CsGaS₂-mC16(100) slab (C2/c, no. 15), 10.7 Å film | HSE | valence band maximum below the vacuum level: 5.71 eV
CdO (Fm-3m), In substituting for Cd, 25% In | DFT-LDA | mean density of states in a window of roughly ±0.4 eV centred on E_F: 0.128 states/eV per atom
Mg₃MnO₄ (C2/m, no. 12), Mg_{Mn}[0] center, 32-atom cell | GGA-PBE | net μ_spin per cell: 5.001 Bohr magnetons | largest local spin magnetic moment μ_spin: 4.378 Bohr magnetons
ordered AlP₀.₅As₀.₅(112̄0) slab (R3m, no. 160), 7.9 Å film | GGA-PBE | valence band maximum below the vacuum level: 5.54 eV